Relaxed structures from a DFT study of N on Si's site at the perfect 60° dislocation in Si (Fd-3m)

They can include metastable forms and reference structures, such as a clean host or a free molecule. Learned potentials proposed many of the starting structures, and made any amorphous part.

The defect in the dipole's cell (NSi575, charge +1), relaxed in r2SCAN:
576
Lattice="18.2425 -18.9558 -1.0481 21.6862 18.9558 0.6063 0 0 15.3992" pbc="T T T"
Si 23.808 -0.402 -0.177
Si 25.942 0.442 -0.176
Si 17.624 -2.768 -0.062
Si 19.811 -16.205 0.009
Si 22.099 -15.403 0.022
Si 22.264 -5.921 0.048
Si 15.473 -3.607 0.006
Si 22.111 -3.556 -0.034
Si 24.321 -2.729 -0.018
Si 15.466 -15.434 0.066
Si 15.631 -13.084 0.135
Si 22.271 -13.034 0.071
Si 17.839 -12.253 0.088
Si 24.546 -12.268 0.111
Si 17.89 -9.892 0.107
Si 24.596 -9.871 0.108
Si 20.102 -9.084 0.081
Si 13.487 -6.853 0.145
Si 20.052 -6.721 0.051
Si 26.848 -6.639 0.12
Si 15.632 -5.965 0.086
Si 29.109 -3.293 0.133
Si 11.3 -3.176 0.142
Si 13.514 -9.18 0.175
Si 26.852 -9.069 0.167
Si 29.099 -5.752 0.185
Si 11.306 -9.925 0.34
Si 10.891 -0.928 0.331
Si 31.536 -2.632 0.354
Si 9.13 -6.138 0.483
Si 38.783 -0.429 0.512
Si 32.171 -0.309 0.467
Si 34.463 0.398 0.531
Si 6.914 -6.773 0.604
Si 9.145 -3.853 0.588
Si 34.93 2.731 0.73
Si 4.989 -2.748 0.755
Si 32.975 6.706 0.881
Si 5.431 -0.412 0.969
Si 7.707 0.309 1.039
Si 1.136 0.406 0.973
Si 30.499 3.792 0.978
Si 30.726 6.095 1.002
Si 8.398 2.619 1.133
Si 28.598 9.88 1.14
Si 28.978 1.268 1.151
N 28.692 3.162 1.274
Si 10.843 3.29 1.341
Si 10.842 5.745 1.295
Si 26.439 6.835 1.33
Si 13.09 9.061 1.313
Si 26.401 9.149 1.305
Si 24.307 13.057 1.348
Si 17.681 5.911 1.431
Si 24.303 5.936 1.395
Si 13.097 6.634 1.358
Si 19.892 6.708 1.43
Si 19.841 9.07 1.399
Si 15.346 9.861 1.372
Si 22.052 9.874 1.374
Si 22.099 12.233 1.394
Si 15.393 12.257 1.37
Si 17.668 13.017 1.411
Si 24.459 15.411 1.418
Si 15.629 2.725 1.494
Si 22.301 2.742 1.539
Si 17.839 3.546 1.513
Si 24.447 3.581 1.476
Si 17.831 15.386 1.461
Si 20.116 16.182 1.475
Si 13.976 -0.458 1.673
Si 20.531 -0.417 1.728
Si 16.116 0.387 1.662
Si 22.704 0.403 1.736
Si 27.215 -0.165 1.758
Si 18.746 -15.402 1.947
Si 18.756 -3.57 1.879
Si 25.58 -3.437 1.937
Si 14.378 -2.809 1.925
Si 20.941 -2.762 1.868
Si 16.504 -16.24 1.97
Si 18.927 -13.04 2.002
Si 21.168 -12.233 1.996
Si 21.225 -9.861 2.005
Si 16.793 -9.098 2.035
Si 23.467 -9.064 2.021
Si 16.737 -6.745 2.011
Si 23.438 -6.676 1.984
Si 18.922 -5.929 1.966
Si 25.678 -5.842 2.02
Si 12.365 -3.906 2.045
Si 27.84 -2.516 1.986
Si 14.574 -12.256 2.064
Si 14.608 -9.923 2.095
Si 27.976 -9.919 2.109
Si 30.232 -6.617 2.133
Si 12.437 -6.189 2.123
Si 32.521 -5.88 2.244
Si 10.24 -9.162 2.305
Si 32.639 -3.492 2.283
Si 34.986 -2.765 2.347
Si 31.102 0.793 2.262
Si 10.233 -6.862 2.365
Si 35.484 -0.433 2.438
Si 8.125 -2.951 2.548
Si 37.757 0.378 2.455
Si 5.866 -5.96 2.553
Si 5.938 -3.634 2.649
Si 33.92 3.644 2.639
Si 10.845 -0.898 2.777
Si 31.696 2.994 2.768
Si 34.051 5.961 2.778
Si 2.183 -0.404 2.898
Si 4.472 0.403 2.937
Si 8.566 -0.669 2.961
Si 4.946 2.741 2.995
Si 27.802 3.635 3.02
Si 29.723 6.859 2.982
Si 29.699 9.156 3.039
Si 7.296 3.465 3.06
Si 7.419 5.857 3.092
Si 27.601 5.982 3.156
Si 9.709 6.6 3.196
Si 11.965 9.903 3.219
Si 25.314 9.928 3.228
Si 12.152 2.624 3.322
Si 25.654 2.799 3.341
Si 14.289 5.877 3.305
Si 16.525 6.69 3.344
Si 23.195 6.726 3.315
Si 16.486 9.071 3.307
Si 23.141 9.08 3.293
Si 18.725 9.857 3.324
Si 18.776 12.225 3.334
Si 25.349 12.255 3.262
Si 21.017 13.024 3.33
Si 14.401 3.494 3.384
Si 21.181 3.558 3.445
Si 21.012 5.915 3.36
Si 21.19 15.385 3.389
Si 23.434 16.212 3.372
Si 12.691 0.305 3.502
Si 18.998 2.747 3.462
Si 17.221 -0.425 3.631
Si 19.383 0.4 3.624
Si 23.916 -0.388 3.68
Si 26.079 0.492 3.694
Si 22.116 -3.551 3.811
Si 17.637 -2.767 3.795
Si 24.333 -2.73 3.833
Si 19.811 -16.203 3.861
Si 15.428 -15.432 3.89
Si 22.095 -15.396 3.871
Si 22.268 -13.029 3.919
Si 17.833 -12.254 3.934
Si 20.1 -9.084 3.928
Si 20.053 -6.718 3.895
Si 15.643 -5.956 3.942
Si 22.267 -5.918 3.895
Si 15.49 -3.602 3.852
Si 11.222 -3 3.856
Si 15.619 -13.079 3.97
Si 24.543 -12.264 3.957
Si 17.886 -9.892 3.953
Si 24.594 -9.87 3.954
Si 26.85 -9.069 4.012
Si 26.845 -6.64 3.966
Si 29.093 -5.75 4.023
Si 29.092 -3.291 3.974
Si 13.546 -9.179 4.055
Si 13.514 -6.869 4.05
Si 11.34 -9.897 4.2
Si 31.502 -2.624 4.182
Si 32.014 -0.276 4.194
Si 9.139 -6.1 4.319
Si 34.371 0.414 4.312
Si 6.923 -6.754 4.446
Si 9.137 -3.801 4.411
Si 38.795 -0.435 4.366
Si 34.871 2.74 4.542
Si 5.014 -2.749 4.623
Si 33.018 6.752 4.744
Si 1.125 0.41 4.819
Si 30.81 3.807 4.799
Si 5.53 -0.423 4.86
Si 30.804 6.102 4.867
Si 7.876 0.289 4.977
Si 8.43 2.626 4.995
Si 28.603 9.894 4.987
Si 10.849 5.749 5.15
Si 26.462 6.778 5.085
Si 26.42 9.11 5.097
Si 28.724 2.945 5.158
Si 10.859 3.298 5.201
Si 24.311 5.936 5.226
Si 13.101 6.636 5.211
Si 13.092 9.062 5.165
Si 15.349 9.859 5.225
Si 22.054 9.873 5.227
Si 22.101 12.234 5.247
Si 15.396 12.253 5.223
Si 24.312 13.056 5.212
Si 15.618 2.725 5.343
Si 24.52 3.593 5.284
Si 17.68 5.907 5.284
Si 19.893 6.704 5.283
Si 19.841 9.069 5.252
Si 17.67 13.012 5.263
Si 17.835 15.379 5.312
Si 24.474 15.412 5.284
Si 20.117 16.179 5.324
Si 22.355 2.754 5.353
Si 17.835 3.54 5.366
Si 13.845 -0.502 5.498
Si 16.012 0.376 5.499
Si 22.717 0.41 5.549
Si 20.553 -0.412 5.557
Si 18.766 -3.57 5.732
Si 20.95 -2.759 5.716
Si 27.246 -0.326 5.676
Si 16.476 -16.234 5.803
Si 18.727 -15.406 5.789
Si 21.159 -12.243 5.846
Si 23.417 -6.705 5.834
Si 18.934 -5.929 5.817
Si 12.293 -3.736 5.811
Si 25.543 -3.508 5.793
Si 14.381 -2.811 5.764
Si 18.916 -13.045 5.851
Si 14.592 -12.275 5.924
Si 21.214 -9.873 5.855
Si 16.802 -9.096 5.887
Si 23.454 -9.085 5.871
Si 16.749 -6.74 5.862
Si 12.389 -6.061 5.94
Si 25.652 -5.89 5.872
Si 27.79 -2.641 5.854
Si 14.63 -9.949 5.956
Si 27.975 -9.912 5.958
Si 30.23 -6.605 5.979
Si 10.243 -9.142 6.148
Si 32.518 -5.863 6.084
Si 32.638 -3.468 6.118
Si 10.223 -6.84 6.207
Si 34.983 -2.754 6.186
Si 35.437 -0.414 6.239
Si 31.366 0.654 6.232
Si 37.73 0.384 6.28
Si 5.885 -5.96 6.408
Si 8.187 -2.953 6.42
Si 29.091 0.888 6.37
Si 5.983 -3.63 6.513
Si 33.988 3.626 6.537
Si 34.072 5.951 6.635
Si 2.16 -0.402 6.733
Si 4.43 0.415 6.748
Si 31.806 2.935 6.657
Si 4.94 2.747 6.838
Si 29.711 6.854 6.818
Si 8.767 -0.727 6.917
Si 7.293 3.48 6.901
Si 7.416 5.868 6.938
Si 29.704 9.153 6.879
Si 27.586 3.853 7.034
Si 27.519 6.137 7.035
Si 9.707 6.607 7.044
Si 23.155 9.075 7.139
Si 11.964 9.912 7.067
Si 25.347 9.872 7.063
Si 25.375 12.218 7.103
Si 12.158 2.594 7.183
Si 25.571 2.784 7.237
Si 14.404 3.484 7.241
Si 14.289 5.87 7.159
Si 21.03 5.91 7.207
Si 16.525 6.685 7.197
Si 23.215 6.723 7.162
Si 16.486 9.066 7.159
Si 18.725 9.853 7.177
Si 18.774 12.222 7.187
Si 21.014 13.02 7.182
Si 21.181 15.381 7.239
Si 23.42 16.212 7.219
Si 19.026 2.748 7.302
Si 21.22 3.552 7.281
Si 17.225 -0.418 7.446
Si 12.754 0.279 7.427
Si 23.822 -0.408 7.514
Si 19.403 0.399 7.454
Si 25.959 0.436 7.502
Si 17.632 -2.76 7.637
Si 19.795 -16.204 7.71
Si 22.089 -15.404 7.722
Si 20.049 -6.724 7.749
Si 22.261 -5.927 7.747
Si 15.482 -3.596 7.706
Si 22.107 -3.562 7.664
Si 24.316 -2.743 7.682
Si 15.468 -15.434 7.768
Si 15.631 -13.083 7.836
Si 22.265 -13.036 7.77
Si 17.837 -12.253 7.789
Si 24.542 -12.272 7.81
Si 17.889 -9.893 7.806
Si 24.591 -9.876 7.807
Si 20.1 -9.087 7.781
Si 13.503 -6.83 7.845
Si 26.843 -6.649 7.819
Si 15.645 -5.949 7.786
Si 29.096 -3.305 7.836
Si 11.3 -3.177 7.843
Si 13.543 -9.148 7.875
Si 26.849 -9.075 7.865
Si 29.096 -5.759 7.882
Si 11.345 -9.878 8.043
Si 31.535 -2.635 8.049
Si 10.891 -0.928 8.031
Si 9.13 -6.142 8.183
Si 38.773 -0.425 8.211
Si 32.222 -0.328 8.152
Si 34.493 0.397 8.217
Si 6.916 -6.784 8.304
Si 9.145 -3.856 8.288
Si 34.937 2.731 8.43
Si 4.989 -2.75 8.454
Si 30.787 3.849 8.607
Si 33.026 6.773 8.582
Si 5.428 -0.413 8.669
Si 7.705 0.308 8.739
Si 1.128 0.408 8.673
Si 30.813 6.133 8.702
Si 29.042 0.916 8.826
Si 8.397 2.619 8.832
Si 28.602 9.867 8.841
Si 28.633 3.16 8.999
Si 10.843 3.291 9.04
Si 10.842 5.746 8.994
Si 26.451 6.796 9.017
Si 13.089 9.064 9.011
Si 26.411 9.116 8.997
Si 24.317 13.033 9.047
Si 17.691 5.91 9.132
Si 24.307 5.929 9.09
Si 13.097 6.636 9.058
Si 19.906 6.702 9.13
Si 19.849 9.066 9.099
Si 15.346 9.865 9.071
Si 22.062 9.867 9.074
Si 22.104 12.227 9.093
Si 15.391 12.262 9.068
Si 17.666 13.022 9.11
Si 24.463 15.395 9.117
Si 15.647 2.728 9.196
Si 22.329 2.744 9.236
Si 17.866 3.546 9.216
Si 24.477 3.58 9.165
Si 17.827 15.391 9.16
Si 20.113 16.186 9.174
Si 13.979 -0.456 9.374
Si 20.545 -0.415 9.427
Si 27.188 -0.295 9.449
Si 16.12 0.388 9.363
Si 22.723 0.402 9.433
Si 18.759 -3.569 9.579
Si 25.545 -3.5 9.639
Si 14.381 -2.806 9.626
Si 20.944 -2.762 9.567
Si 16.487 -16.24 9.683
Si 18.732 -15.404 9.653
Si 18.919 -13.044 9.705
Si 21.16 -12.241 9.698
Si 21.216 -9.873 9.706
Si 16.796 -9.099 9.737
Si 23.455 -9.082 9.722
Si 16.739 -6.745 9.712
Si 23.419 -6.702 9.684
Si 18.924 -5.929 9.667
Si 25.654 -5.885 9.72
Si 12.367 -3.904 9.746
Si 27.786 -2.609 9.695
Si 14.572 -12.263 9.769
Si 14.612 -9.926 9.796
Si 27.974 -9.921 9.809
Si 30.23 -6.618 9.833
Si 12.439 -6.187 9.823
Si 32.519 -5.88 9.943
Si 10.241 -9.16 10.005
Si 32.636 -3.493 9.982
Si 34.982 -2.762 10.048
Si 31.15 0.712 9.966
Si 10.234 -6.86 10.067
Si 35.478 -0.429 10.146
Si 8.125 -2.953 10.248
Si 37.749 0.378 10.161
Si 5.867 -5.964 10.25
Si 5.938 -3.638 10.348
Si 33.942 3.614 10.374
Si 10.845 -0.897 10.477
Si 31.74 2.932 10.47
Si 34.052 5.944 10.477
Si 2.178 -0.405 10.595
Si 4.467 0.403 10.636
Si 8.566 -0.67 10.659
Si 4.941 2.741 10.692
Si 29.723 6.832 10.677
Si 29.704 9.134 10.738
Si 7.293 3.464 10.758
Si 7.417 5.856 10.791
Si 27.559 6.051 10.938
Si 9.707 6.599 10.896
Si 11.963 9.903 10.919
Si 25.333 9.89 10.938
Si 12.155 2.626 11.019
Si 14.292 5.878 11.003
Si 16.529 6.691 11.042
Si 23.209 6.72 11.02
Si 16.487 9.073 11.005
Si 23.15 9.072 10.996
Si 18.728 9.857 11.021
Si 18.777 12.226 11.031
Si 25.359 12.228 10.965
Si 21.018 13.024 11.027
Si 25.572 2.794 11.117
Si 14.406 3.495 11.08
Si 27.643 3.739 11.064
Si 21.025 5.91 11.065
Si 21.189 15.385 11.086
Si 23.434 16.208 11.066
Si 12.691 0.306 11.202
Si 19.03 2.749 11.171
Si 21.226 3.555 11.162
Si 17.227 -0.423 11.33
Si 19.393 0.399 11.323
Si 23.935 -0.392 11.38
Si 26.103 0.488 11.384
Si 22.112 -3.555 11.514
Si 17.639 -2.766 11.495
Si 24.328 -2.74 11.534
Si 19.81 -16.204 11.56
Si 15.42 -15.437 11.621
Si 22.095 -15.397 11.571
Si 22.267 -13.031 11.619
Si 17.83 -12.257 11.638
Si 20.098 -9.087 11.63
Si 20.05 -6.721 11.597
Si 15.644 -5.957 11.642
Si 22.264 -5.922 11.596
Si 15.492 -3.601 11.552
Si 11.222 -2.999 11.556
Si 15.616 -13.084 11.677
Si 24.542 -12.267 11.658
Si 17.884 -9.895 11.656
Si 24.591 -9.874 11.655
Si 26.848 -9.075 11.714
Si 13.515 -6.871 11.75
Si 26.839 -6.65 11.668
Si 29.089 -5.762 11.729
Si 29.079 -3.31 11.677
Si 13.546 -9.182 11.755
Si 11.34 -9.901 11.897
Si 31.497 -2.642 11.89
Si 32.022 -0.302 11.917
Si 9.139 -6.099 12.02
Si 34.367 0.407 12.035
Si 6.923 -6.753 12.144
Si 9.137 -3.8 12.112
Si 38.789 -0.435 12.071
Si 5.014 -2.749 12.32
Si 34.86 2.733 12.29
Si 33.015 6.747 12.439
Si 1.122 0.409 12.519
Si 30.803 3.789 12.484
Si 5.529 -0.423 12.557
Si 30.804 6.087 12.565
Si 7.875 0.289 12.675
Si 8.43 2.626 12.692
Si 28.602 9.895 12.681
Si 10.849 5.75 12.848
Si 10.859 3.299 12.897
Si 24.314 5.939 12.948
Si 13.101 6.637 12.909
Si 26.464 6.785 12.874
Si 13.091 9.063 12.863
Si 19.842 9.069 12.949
Si 26.421 9.115 12.852
Si 15.348 9.861 12.923
Si 22.055 9.872 12.924
Si 22.102 12.233 12.944
Si 15.395 12.254 12.922
Si 24.313 13.053 12.904
Si 15.619 2.725 13.04
Si 17.681 5.907 12.982
Si 19.895 6.703 12.981
Si 17.669 13.014 12.961
Si 17.834 15.38 13.012
Si 24.474 15.41 12.978
Si 20.116 16.179 13.023
Si 22.372 2.756 13.114
Si 28.714 3.037 13.068
Si 17.837 3.54 13.062
Si 24.538 3.598 13.064
Si 13.845 -0.503 13.196
Si 16.012 0.376 13.196
Si 22.724 0.408 13.249
Si 20.557 -0.412 13.257
Si 18.764 -3.572 13.433
Si 20.949 -2.76 13.418
Si 27.235 -0.304 13.401
Si 16.489 -16.238 13.514
Si 18.737 -15.407 13.494
Si 21.162 -12.242 13.547
Si 23.42 -6.701 13.536
Si 18.931 -5.931 13.519
Si 12.293 -3.737 13.51
Si 25.547 -3.498 13.493
Si 14.38 -2.812 13.463
Si 18.92 -13.046 13.552
Si 14.579 -12.284 13.628
Si 21.216 -9.872 13.556
Si 16.796 -9.101 13.589
Si 23.456 -9.082 13.572
Si 16.746 -6.745 13.563
Si 12.389 -6.063 13.639
Si 25.656 -5.884 13.573
Si 27.796 -2.625 13.557
Si 14.621 -9.957 13.658
Si 27.976 -9.913 13.659
Si 30.231 -6.608 13.682
Si 10.242 -9.142 13.844
Si 32.52 -5.867 13.789
Si 32.639 -3.474 13.823
Si 10.224 -6.839 13.908
Si 34.983 -2.758 13.889
Si 31.324 0.656 13.94
Si 35.43 -0.417 13.958
Si 37.728 0.381 13.992
Si 5.883 -5.955 14.105
Si 8.187 -2.95 14.12
Si 29.056 0.951 14.119
Si 5.982 -3.625 14.211
Si 33.914 3.617 14.276
Si 34.054 5.938 14.335
Si 2.163 -0.401 14.428
Si 4.433 0.415 14.447
Si 31.698 2.936 14.409
Si 4.945 2.747 14.535
Si 29.709 6.878 14.505
Si 8.767 -0.725 14.616
Si 7.296 3.48 14.6
Si 7.417 5.867 14.637
Si 29.702 9.172 14.575
Si 9.709 6.607 14.745
Si 27.557 6.099 14.83
Si 23.147 9.082 14.843
Si 11.965 9.91 14.769
Si 25.331 9.905 14.78
Si 25.367 12.243 14.81
Si 12.155 2.594 14.879
Si 14.399 3.484 14.935
Si 14.286 5.869 14.856
Si 21.021 5.912 14.913
Si 16.522 6.686 14.893
Si 23.205 6.728 14.87
Si 16.484 9.066 14.857
Si 18.722 9.854 14.873
Si 18.774 12.222 14.884
Si 21.013 13.021 14.878
Si 21.182 15.381 14.936
Si 23.419 16.215 14.913
Si 19.003 2.744 15.007
Si 25.656 2.798 15.027
Si 21.189 3.553 14.995
Si 17.219 -0.424 15.144
Si 12.754 0.279 15.125
Si 27.748 3.796 15.095
Si 19.396 0.396 15.151
